DFT results

1. tetragonal Pb3Sr (space group I4/mmm): LDA E_form -0.37 eV/atom
2. tetragonal CoLaAsO (space group P4/nmm): r2SCAN E_form -1.98 eV/atom
3. tetragonal NiYBC (space group P4/nmm): r2SCAN E_form -0.60 eV/atom
4. monoclinic Mn2LiF6 (space group Pc): PBE+U E_form -2.96 eV/atom
5. tetragonal GaPtRh2 (space group I4/mcm): r2SCAN E_form -0.39 eV/atom
6. post-perovskite IrNaO3: PBE E_form -1.06 eV/atom
7. SrHfF6 (space group R-3m): r2SCAN+rVV10 E_form -4.14 eV/atom
8. CuN2I2 (space group C2/m): r2SCAN E_form -0.04 eV/atom
9. monoclinic K3P7S19 (space group P21): r2SCAN+rVV10 E_form -0.50 eV/atom
10. tetragonal OsLiBrF5 (space group P4/n): r2SCAN E_form -2.07 eV/atom
11. rhombohedral InRb3TeI4 (space group R3m): r2SCAN E_form -1.23 eV/atom
12. tetragonal Al4ZnCoTi (space group P4/mmm): r2SCAN E_form -0.43 eV/atom
13. monoclinic CoCuBaO3 (space group C2/c): r2SCAN E_form -1.64 eV/atom
14. Ca2Ir3Ga (space group R-3m): r2SCAN E_form -0.59 eV/atom
15. tetragonal TlLiSe2 (space group I-42d): PBE E_form -0.62 eV/atom
16. rhombohedral TmLaS2 (space group R-3m): r2SCAN E_form -2.33 eV/atom
17. BiScSe3 (space group P21/m), no spin: r2SCAN+rVV10 E_form -1.17 eV/atom
18. inverse spinel Fe2NiO4 (space group Imma): r2SCAN+U E_form -1.60 eV/atom [experimental value: Fe2NiO4 (Fd-3m): formation enthalpy = -1081.1 kJ/mol]
19. rhombohedral WMnBa2O6 (space group R-3m): r2SCAN E_form -2.71 eV/atom
20. LiPtAsS2 (space group Cmc21): PBE E_form -0.69 eV/atom
21. orthorhombic V2MnO5 (space group Cmcm): PBE E_form -2.12 eV/atom
22. tetragonal IrCo5Fe2 (space group I4/mmm): r2SCAN E_form -0.08 eV/atom
23. Li2Pt (space group P63/mmc): r2SCAN E_form -0.40 eV/atom
24. tetragonal CuCa2O2Br2 (space group I4/mmm): PBE E_form -1.90 eV/atom
25. rhombohedral CsCrC2O6 (space group R-3): r2SCAN+U E_form -1.91 eV/atom
26. tetragonal FeK2GeTe4 (space group I-42m): r2SCAN E_form -0.59 eV/atom
27. monoclinic Ge2SiO6 (space group C2): PBE E_form -1.97 eV/atom
28. tetragonal AlScN2 (space group I41/amd): HSEsol E_form -1.71 eV/atom
29. monoclinic CoNiS4 (space group P21/c): r2SCAN E_form -0.43 eV/atom
30. hexagonal BeRe3V3Si2 (space group P-62m): r2SCAN E_form -0.47 eV/atom
31. hexagonal MgNa5SiAs (space group P-6m2): PBE E_form -0.22 eV/atom
32. tetragonal LaKRbSbO5 (space group P4/nmm): r2SCAN E_form -2.31 eV/atom